Simulation summary

* non-polar Pbcn phase of Hf0.75Zr0.25O2 with 6.25% of the cations replaced by Mg and 3.12% of the O sites vacant for charge compensation, stress-free, one quasi-random Hf23Zr7Mg2O62 cell: HSE06 on r2SCAN+rVV10 geometries (remark: not checked against measurements) offset of the highest occupied level from that of the polar Pca2_1 phase, aligned at the anions -0.29 eV, conduction-band offset relative to the polar Pca21 phase (anion-aligned) -0.15 eV
* Hf0.75Zr0.25O2 in the orthorhombic Pbcn structure with 3.12% Ti substitution on the cation sublattice, stress-free, one quasi-random Hf23Zr8TiO64 cell: HSE06 on r2SCAN+rVV10 geometries (remark: not checked against measurements) offset of the highest occupied level from that of the polar Pca2_1 phase, aligned at the anions -0.41 eV, conduction-band offset relative to the polar Pca21 phase (anion-aligned) 0.23 eV
* (Si, Ti) co-doped monoclinic HfO2 (P21/c) with 3.12% Si and 3.12% Ti on the cation sites, stress-free, one quasi-random Hf30SiTiO64 cell: HSE06 on r2SCAN+rVV10 geometries (remark: not checked against measurements) offset of the highest occupied level from that of the polar Pca2_1 phase, aligned at the anions 0.08 eV, conduction-band offset relative to the polar Pca21 phase (anion-aligned) 0.12 eV
* tetragonal (P42/nmc) ZrO2 with Zn on 3.12% of the cation sites and Mo on 3.12% of the cation sites, stress-free, one quasi-random Zr30ZnMoO64 cell: HSE06 on r2SCAN+rVV10 geometries (remark: not checked against measurements) offset of the highest occupied level from that of the polar Pca2_1 phase, aligned at the anions -0.18 eV, conduction-band offset relative to the polar Pca21 phase (anion-aligned) 0.33 eV
* (Ba, W) co-doped monoclinic HfO2 (P21/c) with 3.12% Ba and 3.12% W on the cation sites, stress-free, one quasi-random Hf30BaWO64 cell: HSE06 on r2SCAN+rVV10 geometries (remark: not checked against measurements) offset of the highest occupied level from that of the polar Pca2_1 phase, aligned at the anions 0.06 eV, conduction-band offset relative to the polar Pca21 phase (anion-aligned) -0.15 eV
* non-polar orthorhombic (Pbcn) HfO2 with Sr on 6.25% of the cation sites and W on 6.25% of the cation sites, stress-free, one quasi-random Hf28Sr2W2O64 cell: HSE06 on r2SCAN+rVV10 geometries (remark: not checked against measurements) offset of the highest occupied level from that of the polar Pca2_1 phase, aligned at the anions -0.22 eV, conduction-band offset relative to the polar Pca21 phase (anion-aligned) 0.23 eV
* (Al, Cl)-codoped Hf0.5Zr0.5O2 in the antipolar Pbca structure (6.25% cation and 3.12% anion substitution, respectively), stress-free, one quasi-random Hf15Zr15Al2O62Cl2 cell: HSE06 on r2SCAN+rVV10 geometries (remark: not checked against measurements) offset of the highest occupied level from that of the polar Pca2_1 phase, aligned at the anions 0.11 eV, conduction-band offset relative to the polar Pca21 phase (anion-aligned) -0.07 eV
* Sr+Mo co-substituted HfO2 with the tetragonal P42/nmc structure (cation-site fractions: 3.12% Sr, 3.12% Mo), stress-free, one quasi-random Hf30SrMoO64 cell: HSE06 on r2SCAN+rVV10 geometries (remark: not checked against measurements; the tetragonal cell is distorted, and is tetragonal only on average) offset of the highest occupied level from that of the polar Pca2_1 phase, aligned at the anions -0.17 eV, conduction-band offset relative to the polar Pca21 phase (anion-aligned) 0.47 eV
* antipolar Pbca Hf0.5Zr0.5O2 co-doped with 3.12% Al and 3.12% Sc on the cation sublattice and charge-compensated by 1.56% vacancies on the O sublattice, stress-free, one quasi-random Hf15Zr15AlScO63 cell: HSE06 on r2SCAN+rVV10 geometries (remark: not checked against measurements) offset of the highest occupied level from that of the polar Pca2_1 phase, aligned at the anions -0.12 eV, conduction-band offset relative to the polar Pca21 phase (anion-aligned) -0.05 eV
* Hf0.75Zr0.25O2 in the orthorhombic Pbcn structure with 3.12% Ge substitution on the cation sublattice, stress-free, one quasi-random Hf23Zr8GeO64 cell: HSE06 on r2SCAN+rVV10 geometries (remark: not checked against measurements) offset of the highest occupied level from that of the polar Pca2_1 phase, aligned at the anions -0.38 eV, conduction-band offset relative to the polar Pca21 phase (anion-aligned) -0.17 eV
* nonpolar Pbcn phase of HfO2 with 6.25% cation-site Gd and 3.12% anion-site F substitution, stress-free, one quasi-random Hf30Gd2O62F2 cell: HSE06 on r2SCAN+rVV10 geometries (remark: not checked against measurements; 4f levels left out) offset of the highest occupied level from that of the polar Pca2_1 phase, aligned at the anions -0.27 eV, conduction-band offset relative to the polar Pca21 phase (anion-aligned) 0.14 eV
* Ge-doped tetragonal Hf0.25Zr0.75O2 (P42/nmc) with 3.12% of the cation sites substituted, stress-free, one quasi-random Zr24Hf7GeO64 cell: HSE06 on r2SCAN+rVV10 geometries (remark: not checked against measurements) offset of the highest occupied level from that of the polar Pca2_1 phase, aligned at the anions -0.13 eV, conduction-band offset relative to the polar Pca21 phase (anion-aligned) 0.20 eV
* antipolar orthorhombic (Pbca) Hf0.5Zr0.5O2 with Al on 6.25% of the cation sites and H on 3.12% of the anion sites, stress-free, one quasi-random Hf15Zr15Al2O62H2 cell: HSE06 on r2SCAN+rVV10 geometries (remark: not checked against measurements) offset of the highest occupied level from that of the polar Pca2_1 phase, aligned at the anions -0.10 eV, conduction-band offset relative to the polar Pca21 phase (anion-aligned) -0.25 eV
* Al,Gd-codoped m-HfO2 (P21/c), 6.25% Al and 6.25% Gd per cation site, compensating V_O on 3.12% of O sites, stress-free, one quasi-random Hf28Al2Gd2O62 cell: HSE06 on r2SCAN+rVV10 geometries (remark: not checked against measurements; the polar phase is strongly distorted; 4f levels left out) offset of the highest occupied level from that of the polar Pca2_1 phase, aligned at the anions -0.01 eV, conduction-band offset relative to the polar Pca21 phase (anion-aligned) -0.41 eV
* Ge-doped tetragonal Hf0.75Zr0.25O2 (P42/nmc) with 6.25% of the cation sites substituted, stress-free, one quasi-random Hf23Zr7Ge2O64 cell: HSE06 on r2SCAN+rVV10 geometries (remark: not checked against measurements) offset of the highest occupied level from that of the polar Pca2_1 phase, aligned at the anions -0.07 eV, conduction-band offset relative to the polar Pca21 phase (anion-aligned) 0.32 eV
* antipolar orthorhombic (Pbca) Hf0.5Zr0.5O2 doped with 12.5 cat.% Eu, charge-compensated by oxygen vacancies on 3.12% of the O sites, stress-free, one quasi-random Hf14Zr14Eu4O62 cell: HSE06 on r2SCAN+rVV10 geometries (remark: not checked against measurements; 4f levels left out) offset of the highest occupied level from that of the polar Pca2_1 phase, aligned at the anions -0.05 eV, conduction-band offset relative to the polar Pca21 phase (anion-aligned) -0.04 eV
* tetragonal (P42/nmc) Hf0.75Zr0.25O2 with Ti on 6.25% of the cation sites, stress-free, one quasi-random Hf23Zr7Ti2O64 cell: HSE06 on r2SCAN+rVV10 geometries (remark: not checked against measurements) offset of the highest occupied level from that of the polar Pca2_1 phase, aligned at the anions -0.14 eV, conduction-band offset relative to the polar Pca21 phase (anion-aligned) 0.40 eV
* P21/c HfO2 with 12.5% Y on the cation sublattice, 3.12% compensating vacancies on the O sublattice and sequential dopant filling of adjacent (010) cation planes (indexed in the polar cell), stress-free, Hf28Y4O62 cell: HSE06 on r2SCAN+rVV10 geometries (remark: not checked against measurements) offset of the highest occupied level from that of the polar Pca2_1 phase, aligned at the anions 0.02 eV, conduction-band offset relative to the polar Pca21 phase (anion-aligned) -0.22 eV
* non-polar orthorhombic (Pbcn) HfO2 with Se on 1.56% of the anion sites, stress-free, Hf32O63Se cell: HSE06 on r2SCAN+rVV10 geometries (remark: not checked against measurements) offset of the highest occupied level from that of the polar Pca2_1 phase, aligned at the anions -0.34 eV, conduction-band offset relative to the polar Pca21 phase (anion-aligned) -0.01 eV